Calculated properties

KZrSe2 (space group R-3m), (10-17) surface / r2SCAN / surface energy 0.4 J/m²
AcSi2P2N7 (space group Pmn21), (110)-oriented surface / r2SCAN / surface energy 2.1 J/m²
CsHf3Sb2 (space group P4/mmm), (001)-oriented surface, alternative termination / r²SCAN+rVV10 / surface energy 0.8 J/m²
CdI (space group P21/m), (001)-oriented surface / r²SCAN+D4 / surface energy 0.1 J/m²
LaCo2B2 (space group I4/mmm), (001) surface, another cut, no spin / r2SCAN / surface energy 1.7 J/m²
Na2Ta3Se6 (space group P-62m), (0001)-oriented surface / PBE / surface energy 0.3 J/m²
AgBa2O2I (space group R-3m), (0001)-oriented surface / r²SCAN+rVV10 / surface energy 0.5 J/m²
Ni3GaBi2 (space group R-3m), (0001)-oriented surface, alternate slab termination, spin-restricted / r2SCAN / surface energy 0.7 J/m²
LaAu (space group Pm-3m), (211) surface / PBE / surface energy 0.7 J/m²
Cd2SbCl7 (space group R-3m), (0001)-oriented surface, alternative termination / r²SCAN+rVV10 / surface energy 0.0 J/m²
LaRh2Si2 (space group I4/mmm), (103)-oriented surface / r²SCAN+rVV10 / surface energy 1.6 J/m²
RbNi3Sn5 (space group P6/mmm), (0001)-oriented surface, alternate slab termination, spin-restricted / PBE / surface energy 0.3 J/m²
KN3 (potassium azide) (space group R-3m), (11-23)-oriented surface / r²SCAN+rVV10 / surface energy 0.2 J/m²
Ba2ThC6 (space group Cmmm), (010)-oriented surface / r²SCAN+rVV10 / surface energy 0.5 J/m²
CsPd4Sb4 (space group P2/m), (001) surface / r²SCAN+rVV10 / surface energy 0.2 J/m²
La4Pb (space group I4/m), (100) surface / r²SCAN+rVV10 / surface energy 0.9 J/m²
Nd2BeTiO6 (space group R-3), (0001)-oriented surface / r2SCAN / surface energy 0.9 J/m²
Li2PtAl (space group F-43m), (110)-oriented surface / r²SCAN+rVV10 / surface energy 1.3 J/m²
La2NiSb (space group Pnma), (101)-oriented surface / r2SCAN / surface energy 0.8 J/m²
BaRh (space group P63/mmc), (10-10)-oriented surface / PBE / surface energy 0.5 J/m²
AgO (silver(II) oxide) (space group Fm-3m), (311)-oriented surface / r2SCAN (remark: perhaps lowered by a distortion) / surface energy 0.4 J/m²
BiCuSe2 (space group P63mc), (0001)-oriented surface / r²SCAN+rVV10 (remark: may be polar) / surface energy 0.3 J/m²
Pa3O6Cl (space group R-3m), (0001)-oriented surface, alternative termination / PBE / surface energy 0.5 J/m²
LaRhSb (space group F-43m), (210) surface / r2SCAN / surface energy 0.8 J/m²
demicheleite-(Br) (bismuth sulfobromide), (001)-oriented surface / r²SCAN+rVV10 / surface energy 0.3 J/m²
KW4P5 (space group P63/mmc), (0001)-oriented surface / PBE / surface energy 0.4 J/m²
SrY4In5 (space group P4/mmm), (001) surface / PBE / surface energy 0.7 J/m²
InPS4 (space group C2/m), (11-1)-oriented surface / r²SCAN+rVV10 / surface energy 0.3 J/m²
LaRhGe2 (space group Cmcm), (110)-oriented surface / r2SCAN / surface energy 1.2 J/m²
ThIr (space group Pm-3m), (110)-oriented surface / PBE / surface energy 0.8 J/m²
La2NiI (space group P63/mmc), (0001) surface, no spin / r²SCAN+rVV10 / surface energy 0.5 J/m²
BiSbBr6 (space group R3), (10-14)-oriented surface / optB86b-vdW / surface energy 0.2 J/m²